DFT results

When a Si vacancy near the interface of nitrided SiO2 on Si(110) (Si side of interface 1, 8.4 Å in, site bound to 4 Si) is calculated with HSE06 (remark: one site in one model; this method missed its lab check), the vertical level above valence band of Si (charge +1 to 0) is 0.31 eV, the relaxation energy after the vertical transition (charge +1 to 0) is 0.23 eV, the vertical level above valence band of Si (charge 0 to +1) is -0.27 eV, the relaxation energy after the vertical transition (charge 0 to +1) is 0.35 eV and the mass-weighted displacement ΔQ between the charge states (+1/0) is 8.7 amu^½ Å.